First-principles data

PBEsol+D3 gives a neutral Al vacancy (V(Al)) (site 1 of 2) in GaAlAs2 (space group P3m1, #156) (+2.4% biaxial (0001) strain, 32-atom supercell, elemental reference states) (remark: doubtful: it includes the strain energy of another functional's geometry) a defect formation enthalpy ΔH_f of 3.90 eV.